Simulation summary

crystal & system & method & remark & q for E$_{VBM}$ ≤ E$_{F}$ ≤ E$_{CBM}$ in a-InGa$_{3}$Zn$_{2}$O$_{8}$ [e] \\
\hline
near-interfacial V_O in an amorphous HfO$_{2}$/InGa$_{3}$Zn$_{2}$O$_{8}$ bilayer, both layers amorphous & site in the amorphous HfO$_{2}$ film, 3.0 Å off interface 2, CN = 3 (Hf) & TASK & one site in one model; shallow levels aren't counted; a lower structure may be missing & 2 \\
H_i point defect near the interface of a-Al$_{2}$O$_{3}$ on a-InGa$_{3}$Zn$_{2}$O$_{8}$ & within amorphous InGa$_{3}$Zn$_{2}$O$_{8}$, 1.3 Å off interface 2, attached to 1 O in charge state q = +1, to 1 Ga and 1 In in charge state q = -1 & HISS & one site in one model; shallow levels aren't counted & 1 \\